{"compound": "Sc3Ga2N5", "space_group": "I4/mmm, tetragonal", "system": "biaxial ε_∥ = +2.4%, (001) plane", "method": "DFT-HSE06", "computed smallest direct gap [eV]": 1.572}
{"compound": "EuPd6Si6", "space_group": "Ibam, orthorhombic", "method": "PBE+U", "magnetic moment [μB per atom]": 0.54}
{"compound": "vacancy-ordered double perovskite Cs2HfCl6", "method": "SevenNet-l3i5 (machine-learned potential)", "volume [Å³ per atom]": 34.5}
{"compound": "Sm5Co2Ni15Ge8", "space_group": "Amm2, orthorhombic", "method": "DFT-PBE", "volume [Å³ per atom]": 15.2}
{"compound": "PbLaScO4", "space_group": "I4mm, tetragonal", "system": "uniaxially strained by +1.5% along [001]", "method": "DFT-PBEsol", "electron effective mass [electron masses]": 0.45}
{"compound": "K2Sb2Al2O7", "space_group": "P-3m1, trigonal", "system": "+1.2% [1-100]/[0001] shear strain", "method": "PET-MAD-S 1.6 (machine-learned potential)", "energy relative to the unstrained cell [meV/atom]": 0.066, "shear stress [GPa]": 0.114}
{"compound": "SrF2", "space_group": "Pmc21, orthorhombic", "method": "DFT-PBEsol", "remark": "doubtful: it includes the strain energy of another functional's geometry", "formation energy [eV per atom]": -3.74, "experiment": "SrF2 (Fm-3m): formation enthalpy -1223 kJ/mol (298 K)"}
{"compound": "CaCoNiAs2", "space_group": "I-4m2, tetragonal", "system": "biaxial ε_∥ = +2%, (110) plane", "method": "DFT (LDA)", "density of states within about 0.2 eV of the Fermi level [states/eV per atom]": 0.869, "spin polarisation near the Fermi level [%]": -17.53, "largest spin moment on one atom [μB]": 0.384}
{"compound": "HgSb3", "space_group": "I4/mmm, tetragonal", "method": "vdW-DF-cx", "formation energy [eV per atom]": 0.14}
{"compound": "K4ZnBiAs", "space_group": "R3m, rhombohedral", "method": "PET-OMAD-S (machine-learned potential)", "elastic constant C44 [GPa]": 0.79}
{"compound": "VHf2TaO8", "space_group": "P2/m, monoclinic", "method": "DFT-PBE", "remark": "doubtful", "density of states within about 0.4 eV of the Fermi level [states/eV per atom]": 0.340, "spin polarisation near the Fermi level [%]": 80.42}
{"compound": "MgGeN2", "space_group": "R-3m, rhombohedral", "method": "WC", "elastic constant C13 [GPa]": 44.22, "elastic constant C33 [GPa]": 412.8, "elastic constant C44 [GPa]": 130.9, "Poisson's ratio (Hill average)": 0.176, "longitudinal speed of sound in a polycrystal [km/s]": 8.503, "transverse speed of sound in a polycrystal [km/s]": 5.329}
{"compound": "Hf2Nb", "space_group": "P-3m1", "system": "at 2 GPa", "method": "PW91", "density of states within about 0.2 eV of the Fermi level [states/eV per atom]": 0.935}
{"compound": "Al4HfZrC5", "space_group": "R3m", "system": "-1.6% biaxial strain in the (0001) plane", "method": "MACE-MPA-0 (machine-learned potential)", "volume [Å³ per atom]": 11.8}
{"compound": "Co3InPbS2", "space_group": "R-3m", "system": "-4.5% biaxial strain in the (0001) plane, other dimensions held", "method": "DFT-PBEsol", "energy relative to the unstrained cell [meV/atom]": 67.69, "mean in-plane stress, positive in tension [GPa]": -17.44}
{"compound": "Ta2Nb5C7", "space_group": "C2/m, monoclinic", "system": "C2/m chemical order, 48% hetero-pairs", "method": "DFT-PBE", "volume [Å³ per atom]": 11.2}